First-principles data

Sr2Ni4Mg3Zn3 (space group P6/mmm)
functional: r2SCAN
volumetric mass density: 5.088 g/cm3
average nearest-neighbour interatomic distance: 2.646 angstrom
unit-cell edge length a: 5.709 angstrom
unit-cell parameter c: 7.852 angstrom

Co2Ge2Ni (space group P4/mbm, #127)
functional: r2SCAN
volumetric mass density: 8.959 g/cm3
average nearest-neighbour interatomic distance: 2.366 angstrom
unit-cell edge length a: 6.661 angstrom
unit-cell parameter c: 2.689 angstrom
avg. NN distance at the Ni site (14 neighbors): 2.760 angstrom

LaNa2SbSe4 (space group P2/m, #10)
functional: PBEsol
volumetric mass density: 4.867 g/cm3
average nearest-neighbour interatomic distance: 2.930 angstrom
unit-cell edge length a: 7.298 angstrom
unit-cell parameter b: 4.216 angstrom
unit-cell parameter c: 7.321 angstrom
angle between the a and c axes of the conventional cell: 109.5 °

GePb2Pd9 (space group P-3m1, #164)
functional: r2SCAN
volumetric mass density: 12.29 g/cm3
average nearest-neighbour interatomic distance: 2.785 angstrom
unit-cell edge length a: 5.699 angstrom
unit-cell parameter c: 6.938 angstrom
avg. NN distance at the Ge site (12 neighbors): 2.806 angstrom

Sc6MgZnO2 (space group Fm-3m), -0.8% biaxial strain in the (110) plane
functional: r2SCAN
volumetric mass density: 3.829 g/cm3
average nearest-neighbour interatomic distance: 2.375 angstrom
min. Zn–1NN distance: 3.095 angstrom
longest Zn bond length in the first coordination shell: 3.132 angstrom
out-of-plane strain ε⊥ for the (110) orientation: 0.374 %

Te2Zr (space group I-42d, #122)
functional: PBEsol
volumetric mass density: 5.226 g/cm3
average nearest-neighbour interatomic distance: 2.743 angstrom
unit-cell edge length a: 6.196 angstrom
unit-cell parameter c: 11.47 angstrom
avg. NN distance at the Zr site (4 neighbors): 2.743 angstrom
lab value: Te2Zr (P-3m1): density = 6.38 g/cm³

Al2NiPt4Ru3 (space group Amm2, #38)
functional: PBEsol
volumetric mass density: 14.47 g/cm3
average nearest-neighbour interatomic distance: 2.610 angstrom
unit-cell edge length a: 3.882 angstrom
unit-cell parameter b: 3.810 angstrom
unit-cell parameter c: 18.56 angstrom
avg. NN distance at the Ru site (12 neighbors): 2.691 angstrom

Co2Mn2Ni6PdPt5 (space group Fmm2, #42)
functional: r2SCAN
volumetric mass density: 13.30 g/cm3
average nearest-neighbour interatomic distance: 2.565 angstrom
unit-cell edge length a: 7.306 angstrom
unit-cell parameter b: 7.521 angstrom
unit-cell parameter c: 15.11 angstrom
avg. NN distance at the Co site (12 neighbors): 2.586 angstrom

CNbTi (space group P3m1, #156), P3m1 order with 25% unlike pairs
functional: r2SCAN
volumetric mass density: 6.208 g/cm3
average nearest-neighbour interatomic distance: 2.156 angstrom
unit-cell edge length a: 3.090 angstrom
unit-cell parameter c: 19.77 angstrom

Mo2CdC (space group R3m)
functional: r2SCAN
volumetric mass density: 9.084 g/cm3
average nearest-neighbour interatomic distance: 2.330 angstrom
unit-cell edge length a: 3.047 angstrom
unit-cell parameter c: 21.58 angstrom
avg. NN distance at the Cd site (13 neighbors): 3.070 angstrom

Al3Ga2InSb6 (space group R3, #146)
functional: r2SCAN
volumetric mass density: 4.889 g/cm3
average nearest-neighbour interatomic distance: 2.676 angstrom
unit-cell edge length a: 7.603 angstrom
unit-cell parameter c: 21.69 angstrom
avg. NN distance at the Sb site (4 neighbors): 2.697 angstrom

Co4FeGa2Mn (space group R-3m, #166), R-3m order with 50% unlike pairs
functional: r2SCAN
volumetric mass density: 8.721 g/cm3
average nearest-neighbour interatomic distance: 2.450 angstrom
unit-cell edge length a: 4.017 angstrom
unit-cell parameter c: 39.73 angstrom

Ag2CdSiSeTe3 (space group P1), P1 order with 42% unlike pairs
functional: HSE06
volumetric mass density: 5.630 g/cm3
average nearest-neighbour interatomic distance: 2.547 angstrom
unit-cell edge length a: 7.645 angstrom
unit-cell parameter b: 7.698 angstrom
unit-cell parameter c: 8.757 angstrom

Ni2Fe (space group P2/m)
functional: PBEsol
volumetric mass density: 8.991 g/cm3
average nearest-neighbour interatomic distance: 2.443 angstrom
unit-cell edge length a: 4.292 angstrom
unit-cell parameter b: 2.467 angstrom
unit-cell parameter c: 6.045 angstrom
angle between the a and c axes of the conventional cell: 90.63 °
lab value: Ni2Fe (awaruite, Pm-3m): density = 8.1 g/cm³ (natural mineral, specific gravity, minor Co, S and SiO2)

LuHBrI (space group P-3m1)
functional: r²SCAN+D3(BJ)
volumetric mass density: 6.847 g/cm3
average nearest-neighbour interatomic distance: 2.581 angstrom
unit-cell edge length a: 3.820 angstrom
unit-cell parameter c: 14.69 angstrom
avg. NN distance at the Lu site (3 neighbors): 2.206 angstrom

CsSbSr (space group P63/mmc, #194)
functional: PBEsol
volumetric mass density: 5.035 g/cm3
average nearest-neighbour interatomic distance: 3.517 angstrom
unit-cell edge length a: 5.984 angstrom
unit-cell parameter c: 7.279 angstrom
avg. NN distance at the Cs site (14 neighbors): 3.867 angstrom

GaNiZr (space group P-62m, #189)
functional: r2SCAN
volumetric mass density: 7.825 g/cm3
average nearest-neighbour interatomic distance: 2.571 angstrom
unit-cell edge length a: 6.849 angstrom
unit-cell parameter c: 3.442 angstrom
avg. NN distance at the Zr site (13 neighbors): 2.933 angstrom

Al2B6Cd (space group P6/mmm, #191)
functional: r2SCAN
volumetric mass density: 4.552 g/cm3
average nearest-neighbour interatomic distance: 1.959 angstrom
unit-cell edge length a: 5.330 angstrom
unit-cell parameter c: 3.429 angstrom
avg. NN distance at the Cd site (12 neighbors): 2.495 angstrom

NbP5Sc4 (space group Immm, #71)
functional: r2SCAN
volumetric mass density: 3.922 g/cm3
average nearest-neighbour interatomic distance: 2.608 angstrom
unit-cell edge length a: 3.711 angstrom
unit-cell parameter b: 5.234 angstrom
unit-cell parameter c: 18.64 angstrom
avg. NN distance at the Nb site (6 neighbors): 2.596 angstrom

AlCu2 (space group I4/mmm, #139)
functional: r2SCAN
volumetric mass density: 6.934 g/cm3
average nearest-neighbour interatomic distance: 2.521 angstrom
unit-cell edge length a: 3.005 angstrom
unit-cell parameter c: 8.173 angstrom
avg. NN distance at the Cu site (8 neighbors): 2.522 angstrom

Al3Nb2Zn (space group R-3m, #166)
functional: r2SCAN
volumetric mass density: 5.966 g/cm3
average nearest-neighbour interatomic distance: 2.656 angstrom
unit-cell edge length a: 5.135 angstrom
unit-cell parameter c: 12.14 angstrom
avg. NN distance at the Zn site (6 neighbors): 2.509 angstrom

RuSc6Se2 (space group P-62m, #189)
functional: r2SCAN
volumetric mass density: 4.851 g/cm3
average nearest-neighbour interatomic distance: 2.792 angstrom
unit-cell edge length a: 7.448 angstrom
unit-cell parameter c: 3.768 angstrom
avg. NN distance at the Se site (9 neighbors): 2.924 angstrom

Ga2SeSi (space group Pmm2, #25)
functional: r2SCAN
volumetric mass density: 4.423 g/cm3
average nearest-neighbour interatomic distance: 2.425 angstrom

F8NbTl (space group Amm2, #38)
functional: PBEsol
volumetric mass density: 5.431 g/cm3
average nearest-neighbour interatomic distance: 1.994 angstrom
unit-cell edge length a: 7.143 angstrom
unit-cell parameter b: 6.514 angstrom
unit-cell parameter c: 5.905 angstrom
avg. NN distance at the Tl site (6 neighbors): 2.195 angstrom

HfO8Ta3 (space group I4/mmm, #139)
functional: r2SCAN
volumetric mass density: 11.34 g/cm3
average nearest-neighbour interatomic distance: 2.152 angstrom
unit-cell edge length a: 4.999 angstrom
unit-cell parameter c: 9.950 angstrom
avg. NN distance at the Hf site (8 neighbors): 2.187 angstrom

Mo13TaTi2 (space group P4/mmm, #123)
functional: r2SCAN
volumetric mass density: 10.05 g/cm3
average nearest-neighbour interatomic distance: 2.728 angstrom
unit-cell edge length a: 6.315 angstrom
unit-cell parameter c: 6.313 angstrom
avg. NN distance at the Ti site (8 neighbors): 2.735 angstrom

AuGa3Zr2 (space group R-3m, #166)
functional: r2SCAN
volumetric mass density: 9.348 g/cm3
average nearest-neighbour interatomic distance: 2.791 angstrom
unit-cell edge length a: 5.296 angstrom
unit-cell parameter c: 12.91 angstrom
avg. NN distance at the Ga site (6 neighbors): 2.645 angstrom

Fe3Ir2Ni5 (space group P3m1)
functional: PBEsol
volumetric mass density: 12.12 g/cm3
average nearest-neighbour interatomic distance: 2.475 angstrom
unit-cell edge length a: 2.575 angstrom
unit-cell parameter c: 20.17 angstrom
avg. NN distance at the Ir site (12 neighbors): 2.573 angstrom

SeSnSr3 (space group Pm-3m, #221)
functional: r2SCAN
volumetric mass density: 3.935 g/cm3
average nearest-neighbour interatomic distance: 3.136 angstrom
unit-cell edge length a: 5.792 angstrom
avg. NN distance at the Se site (6 neighbors): 2.896 angstrom

double perovskite Ba2CdO6W
functional: PBEsol
volumetric mass density: 7.653 g/cm3
average nearest-neighbour interatomic distance: 2.160 angstrom
unit-cell edge length a: 8.334 angstrom
avg. NN distance at the Cd site (6 neighbors): 2.245 angstrom

SrCaPd2Sn4Si2 (space group C2)
functional: r2SCAN
volumetric mass density: 6.130 g/cm3
average nearest-neighbour interatomic distance: 2.715 angstrom
unit-cell edge length a: 6.717 angstrom
unit-cell parameter b: 10.77 angstrom
unit-cell parameter c: 6.590 angstrom
angle between the a and c axes of the conventional cell: 97.92 °

AlBiLa2O6 (space group I4/m, #87)
functional: HSE06
volumetric mass density: 7.482 g/cm3
average nearest-neighbour interatomic distance: 2.052 angstrom
unit-cell edge length a: 5.760 angstrom
unit-cell parameter c: 8.159 angstrom
avg. NN distance at the Bi site (6 neighbors): 2.294 angstrom